Q: What does B3LYP-D4/C-PCM give for the aqueous cleavage of the Ge-H bond of GeH(GeH3)2-H (a cluster model of germanium) by HF (2 further explicit waters, etchant at 1 mol/L, direct path with no adduct) (remark: this method missed its lab check; ωB97M-V's barriers for Ge and SiGe are far above those from measured etch rates)?
A: The free energy rise between the two structures that determine the ωB97M-V barrier (25 °C) is 154.1 kJ/mol.

Task: estimate the B3LYP-D4/C-PCM result for the reaction of HF(aq) with the silicon nitride model cage Si₄(NH)₆ that breaks the Si–N bond of Si(NH₂)-NH at one corner (remaining corners terminated with H) (3 further explicit waters, etchant at 1 mol/L, direct path with no adduct) (remark: this method missed its lab check; ωB97M-V's Si-N barriers are far below those from measured etch rates).
Answer: free energy rise between the two structures that determine the ωB97M-V barrier (25 °C) 2.0 kJ/mol

Task: estimate the B3LYP-D4/C-PCM result for the aqueous oxidation of the Si-Si bond of SiH2(SiH3)-SiH3 (a cluster model of silicon) by ClO⁻ (3 further explicit waters, etchant at 1 mol/L, multistep oxidation) (remark: this method missed its lab check).
Answer: free energy rise between the two structures that determine the ωB97M-V barrier (25 °C) 64.3 kJ/mol

Q: What does B3LYP-D4/C-PCM give for the aqueous cleavage of the Ge-O bond of Ge(OGeH3)(OH)2-OGeH3 (a cluster model of GeO2) by F⁻ (3 further explicit waters, etchant at 1 mol/L, associative path) (remark: this method missed its lab check)?
A: The free energy rise between the two structures that determine the ωB97M-V barrier (25 °C) is 71.1 kJ/mol.